First-principles data

DFT (r2SCAN) predicts that CaCdVO4 (Cm) has a mean distance from the Ca site to its 5 nearest neighbours of 2.256 Å.
DFT (PBEsol) gives monoclinic ordered Mg<sub>0.25</sub>Zn<sub>0.75</sub>Se<sub>0.5</sub>Te<sub>0.5</sub> (Cm, no. 8) a mean electron mass of 0.13 m_e.
PET-OMat-S (machine-learned potential) predicts that cubic CdCu<sub>4</sub>Nb (F-43m, no. 216) has a lowest optical phonon at the zone centre (negative if imaginary) of 89.16 cm⁻¹.
DFT (r2SCAN) gives tetragonal AsMg<sub>4</sub>P<sub>2</sub>Rb (P4/mmm, no. 123) (uniaxially strained by +2.4% along [100]) an energy relative to the unstrained cell of 3.914 meV/atom and a uniaxial stress, positive in tension of 2.069 GPa.
DFT (LDA) gives orthorhombic iron tetrafluoride (Cmmm, no. 65) (uniaxially strained by -0.75% along [100]) (remark: not the ground state) a largest spin moment on one atom of 3.083 μB.
DFT (PBEsol) predicts that orthorhombic ordered Sn<sub>0.5</sub>Si<sub>3.5</sub>Ge<sub>3</sub>C (Imm2, no. 44) has an energy of formation of 0.3 eV/atom.
hybrid DFT (HSE06) predicts that cubic OSc<sub>6</sub>Sn<sub>2</sub> (Fm-3m, no. 225) has a volume of 20 Å³/atom.
sX-LDA predicts that cubic Ba<sub>2</sub>O<sub>6</sub>SSr (Fm-3m, no. 225) has a theoretical smallest direct gap of 5.301 eV.
PET-OMat-S+D3(BJ) (machine-learned potential) predicts that tetragonal GeMgS<sub>4</sub>Zn (I-4, no. 82) (uniaxially strained by +2.4% along [110]) has a volume of 21 Å³/atom.
GW (G0W0@HSE06) gives tetragonal ordered ZrSi<sub>0.5</sub>Ge<sub>0.5</sub>O<sub>4</sub> (I-4m2, no. 119) a theoretical smallest direct gap of 7.642 eV.
hybrid DFT (HSE06) predicts that Ga2Se2Te (I41md) (-4.5% biaxial strain in the (110) plane, other dimensions held) has a mean distance to the nearest neighbour of 2.427 Å, a shortest distance from Se to its first shell of neighbours of 2.395 Å and a longest distance from Se to its first shell of neighbours of 2.454 Å.
hybrid DFT (HSE06) gives tetragonal PdPt<sub>3</sub>Zn<sub>4</sub> (P4/mmm, no. 123) (constrained to the PdAu<sub>3</sub>Zn<sub>4</sub> lattice) (remark: without LO-TO splitting) a top optical phonon of 173 cm-1.
r2SCAN+rVV10+SOC gives La3P2S (P-3m1) a density of states within about 0.2 eV of the Fermi level of 0.296 states/eV per atom.
vdW-DF2 predicts that RbBrCl2 (R-3m) (remark: without LO-TO splitting) has a top optical phonon of 236 cm-1.
DFT (PBEsol) predicts that monoclinic LiSSb (C2/m, no. 12) (under 3 GPa pressure) has a volume of 20 Å³/atom.
hybrid DFT (HSE06) predicts that tetragonal AlH<sub>5</sub>Rb<sub>2</sub> (P4/mmm, no. 123) has a theoretical smallest direct gap of 3.679 eV, a hole mass (harmonic mean over directions) of 0.980 m_e, a shear modulus (Hill average) of 14.84 GPa, a Young's modulus (Hill average) of 35.61 GPa, an elastic constant C11 of 41.56 GPa and an elastic constant C12 of 1.21 GPa.